Calculated properties

| Compound | Space group | Functional | Result | measured |
|---|---|---|---|---|
| Li₃NaF₄ | R3̄m | r2SCAN | E_f -3.08 eV atom⁻¹ | - |
| VO₂ | Amm2 | r²SCAN+U | highest magnetic moment on any atom 0.85 μ_B; magnetization 0.39 T; energy of the lowest non-ferromagnetic order relative to the ferromagnetic state 10.4 meV per magnetic atom | - |
| Ni₂RaGeP | P4/nmm | r2SCAN | density 7.32 g/cm^3; E_hull (compound itself excluded from the hull) 54 meV/atom; atomisation energy per atom 4.20 eV atom⁻¹; DOS(EF) 0.68 per eV per atom | - |
| NdLi₂Te₂ | P3̄m1 | r²SCAN+U | E(trivalent) − E(divalent) -0.36 eV per ion; volume contraction on going from the divalent to the trivalent state 8.2 % | - |
| Tl₂Pt | I4/mcm | PBE | net magnetization 0.00 Bohr magnetons per atom | - |
| Ba₃As₂O₈ | R3̄m | r2SCAN | density 5.57 g/cm^3; E_hull (compound itself excluded from the hull) -171 meV/atom; atomisation energy per atom 5.18 eV atom⁻¹ | density 5.6 g/cm³ (trigonal) |
| MgCaCs₂F₆ | Fm3̄m | PBE | E_f -3.32 eV atom⁻¹ | - |
| monoclinic Li₂CO₃ | - | HSE06 | E_f -1.97 eV atom⁻¹ | formation enthalpy -289.7 kcal/mol (298 K) |
| LaCu2 | P6/mmm | PBE | net magnetization 0.00 Bohr magnetons per atom | - |
| V₃Fe₇O₁₆ | Cm | r²SCAN+U | density 4.77 g/cm^3; E_hull (compound itself excluded from the hull) 62 meV/atom | - |
| PtTi₅Sb₃ | P6₃/mcm | r2SCAN | volume per atom 18.1 A^3/atom | - |
| K2TiP2 | Ibam | r2SCAN | E_f -0.83 eV atom⁻¹ | - |